crystal, system, theory, remark, initial-state part of the V 2p3/2 shift (relative to V bonded to 4 O in gaseous VO(OiPr)3) [eV]
a-SiO2 (4.1 OH/nm²), "V atom (in C3H7O2V; bonded to 2 O, and to 2 O of the surface) of the adsorbed product of the step O-H* + O-VO(OiPr)2* → (O)2VO(OiPr)* + iPrOH (earlier: VO(OiPr)3 binds at O-H and loses OiPr as iPrOH), coverage 0.69 per nm²", r²SCAN ΔSCF on r²SCAN+rVV10 geometries, "not checked against measurements; one small patch, and a learned potential made the glass; the surface is metastable, as it has a lower form; the product may have lower forms; less sure for a transition metal in a compound", 1.69